Calculated properties

compound	case	theory	remark	dissociation energy (T = 0 K) [eV]
the gas-phase dissociation Ga(CH2SiMe3)Cl2⁻ → Ga(CH2SiMe3)Cl + Cl⁻	-	ωB97M-V//ωB97X-D3(BJ)	not checked against measurements	2.03
gas-phase dissociation LaCl3(NCMe)⁺ → LaCl3⁺ + MeCN	NCMe: acetonitrile	ωB97M-V//ωB97X-D3(BJ)	not checked against measurements	1.90
the gas-phase dissociation BH(OEt)⁺ → B(OEt)⁺ + H	-	ωB97M-V//ωB97X-D3(BJ)	not checked against measurements	5.05
gas-phase dissociation GeCl2(thf)⁻ (in loosely held pieces) → GeCl2⁻ + THF	thf: tetrahydrofuran	ωB97M-V//ωB97X-D3(BJ)	not checked against measurements	0.35
the gas-phase dissociation Ta(NEtMe)2⁺ (rearranged) → Ta(NEtMe) + NEtMe⁺ (rearranged)	-	ωB97M-V//ωB97X-D3(BJ)	not checked against measurements; a ground state's spin is unsure	3.54
gas-phase dissociation Htfac⁺ (rearranged) → tfac⁺ (rearranged) + H	parent molecule: trifluoroacetylacetone (enol), tfac: the neutral radical of the trifluoroacetylacetonato ligand	ωB97M-V//ωB97X-D3(BJ)	not checked against measurements	3.57
unimolecular decomposition TeH(CF3)⁻ → H + Te(CF3)⁻ in vacuum	-	ωB97M-V//ωB97X-D3(BJ)	not checked against measurements	0.76
loss of F⁻ from gaseous SiHF2Cl⁻ to give SiHFCl	-	ωB97M-V//ωB97X-D3(BJ)	not checked against measurements; the ion is at best metastable	3.31
gas-phase dissociation As(NMe2)2⁺ → As(NMe2) + NMe2⁺	-	ωB97M-V//ωB97X-D3(BJ)	not checked against measurements; a ground state's spin is unsure; the ion is taken intact, though it has a lower isomer	5.31
gas-phase dissociation ClO2F⁺ (in loosely held pieces) → ClOF + O⁺	-	ωB97M-V//ωB97X-D3(BJ)	not checked against measurements	4.27
removal of one neutral NSi2H6 fragment from the free TaCl4(NSi2H6)⁻ ion to leave TaCl4⁻	-	ωB97M-V//ωB97X-D3(BJ)	not checked against measurements; a ground state's spin is unsure	4.36
unimolecular decomposition SnH3(NiPr2)⁻ → H + SnH2(NiPr2)⁻ in vacuum	-	ωB97M-V//ωB97X-D3(BJ)	not checked against measurements; the ion is at best metastable	0.85
the gas-phase dissociation GeF4(NCMe)⁺ (in loosely held pieces) → GeF3(NCMe) + F⁺	NCMe: acetonitrile	ωB97M-V//ωB97X-D3(BJ)	not checked against measurements	10.77
gas-phase dissociation Si(nBu)Cl3⁺ → Si(nBu)Cl2⁺ + Cl	-	ωB97M-V//ωB97X-D3(BJ)	not checked against measurements	1.59
gas-phase dissociation Ru(C4H6)(CO)⁺ → Ru(CO) + 1,3-C4H6⁺	ligand: butadiene	ωB97M-V//ωB97X-D3(BJ)	not checked against measurements; unsure, as CCSD(T) disagrees	4.32
loss of H⁻ from gaseous HCNH⁻ to give HCN	parent molecule: iminomethyl radical	ωB97M-V//ωB97X-D3(BJ)	not checked against measurements	0.45
gas-phase dissociation ZnCl2(OMe2)⁺ → ZnCl(OMe2)⁺ + Cl	-	ωB97M-V//ωB97X-D3(BJ)	not checked against measurements	0.85
gas-phase dissociation MoCp2(OH)2⁺ → MoCp2(OH) + OH⁺	-	ωB97M-V//ωB97X-D3(BJ)	not checked against measurements	9.67
gas-phase dissociation ZnMe(NSi2H6)⁻ → Zn(NSi2H6)⁻ + CH3	-	ωB97M-V//ωB97X-D3(BJ)	not checked against measurements	1.31
the gas-phase dissociation AlH2(NH2)⁻ → AlH(NH2) + H⁻	-	ωB97M-V//ωB97X-D3(BJ)	not checked against measurements; the ion is at best metastable	2.68
gas-phase dissociation Al(MeCp)Me⁺ → Al(MeCp)⁺ + CH3	-	ωB97M-V//ωB97X-D3(BJ)	not checked against measurements	3.70
gas-phase dissociation ZnEt2(NMe3)⁺ → ZnEt2 + NMe3⁺	-	ωB97M-V//ωB97X-D3(BJ)	not checked against measurements	1.16
gas-phase dissociation LaCl2(NHMe)⁺ → LaCl2⁺ + NHMe	-	ωB97M-V//ωB97X-D3(BJ)	not checked against measurements	1.86
removal of one neutral NCO fragment from the free Al(NCO)3⁻ ion to leave Al(NCO)2⁻	-	ωB97M-V//ωB97X-D3(BJ)	not checked against measurements	4.24